DFT results

crystal & symmetry & case & theory & result \\
\hline
CsCuF5 & Immm & - & MS1 & density of states within about 0.2 eV of the Fermi level 0.092 states/eV per atom \\
Ta4CoSi & I422, #97 & +0.8% uniaxial strain along [110] & DFT-r2SCAN & density of states within about 0.2 eV of the Fermi level 0.861 states/eV per atom; energy relative to the unstrained cell 1.017 meV/atom; uniaxial stress, positive in tension 2.478 GPa \\
WMoSn & I4/mmm, #139 & +1% biaxial strain in the (001) plane & rev-vdW-DF2 & density of states within about 0.2 eV of the Fermi level 0.361 states/eV per atom \\
rutile tungsten dioxide & P4_2/mnm, #136 & +0.5% biaxial strain in the (100) plane & WC & density of states within about 0.2 eV of the Fermi level 0.257 states/eV per atom; energy relative to the unstrained cell 0.632 meV/atom; mean in-plane stress, positive in tension 1.789 GPa \\
Mg3Ca & P6_3/mmc, #194 & - & r²SCAN+SOC & density of states within about 0.2 eV of the Fermi level 0.563 states/eV per atom \\
LaPdAg2 & R3m & on the lattice of LaPdCu2 & r²SCAN+D3(BJ)-ATM & density of states within about 0.2 eV of the Fermi level 0.415 states/eV per atom; mean Fermi velocity 5.569 10⁵ m/s \\
InGaBSb3 & Cm, #8 & - & r²SCAN-L & density of states within about 0.2 eV of the Fermi level 0.027 states/eV per atom \\
LaCuZn2 & R3m, #160 & - & DFT-r2SCAN & density of states within about 0.2 eV of the Fermi level 0.706 states/eV per atom; mean Fermi velocity 4.075 10⁵ m/s; Drude plasma energy (mean over directions) 4.584 eV; Drude plasma energy (in the basal plane) 5.109 eV; Drude plasma energy (along c) 3.293 eV; resistivity times mean free path, ρλ (mean over directions) 14.02 10⁻¹⁶ Ω m² \\